Simulation summary

Al2PSb (space group R3m) / PBE (remark: without LO-TO splitting) / highest zone-center phonon 404 cm⁻¹
Ga4LaPt4Y (space group P4mm), +2% biaxial strain in the (001) plane, other dimensions held / PET-OMat-S (machine-learned potential) / energy relative to the unstrained cell 10.29 meV/atom / mean in-plane stress, positive in tension 4.059 GPa
RhCu (space group P63/mmc), on the lattice of CoCu / PBE / mean distance to the nearest neighbour 2.493 Å / mean distance from the Rh site to its 12 nearest neighbours 2.531 Å
ordered W0.5Mo0.5 (space group Cmme), +2% biaxial strain in the (010) plane, other dimensions held / WC / density of states within about 0.2 eV of the Fermi level 0.577 states/eV per atom / mean Fermi velocity 6.936 10⁵ m/s